Calculated properties

[r2SCAN] HgPdS2 [P21/c, No. 14]: magnetic moment = 0.00 μB per atom
[PBE] trisodium yttrium hexafluoride [P21/c, No. 14]: magnetic moment = 0.00 μB per atom
[r2SCAN+U+rVV10] CoB2O3F2 [R32, No. 155]: magnetic moment = 0.00 μB per atom
[r2SCAN] Rb2Li2SiO4 [P-1, No. 2]: magnetic moment = 0.00 μB per atom
[r2SCAN+rVV10] CsCoFeSe3 [Ama2]: magnetic moment = 0.00 μB per atom
[r2SCAN+rVV10] NaBeP [P4/nmm, No. 129]: magnetic moment = 0.00 μB per atom
[PBE] TmCrO3 [Pnma] (remark: 4f moments left out): magnetic moment = 0.00 μB per atom
[r2SCANh] baddeleyite-type niobium(V) oxynitride [P21/c, No. 14]: magnetic moment = 0.00 μB per atom